DFT results

AgCu2SbTe4 (I-42m, No. 121), (114) surface by r2SCAN+rVV10 => surface formation energy 0.5 J/m^2